DFT results

[HSE06 on r²SCAN geometries] low-density a-InGaZnO₄ (ρ = 5.24 g/cm³), O atom (bonded to 1 In, 1 Ga and 1 Zn; 3.53 Å from the defect) at an O vacancy holding two H (charge +2; as one H on metal and a hydroxyl; the missing O was bonded to 2 Ga and 2 Zn; nearest metals Ga at 1.8 Å, Ga at 1.9 Å, Zn at 2.6 Å, Zn at 3.4 Å and Zn at 3.6 Å) (remark: such values missed their lab check; a learned potential made the glass; includes a lasting rearrangement of the glass): quadrupole coupling C_Q of ¹⁷O = 4.67 MHz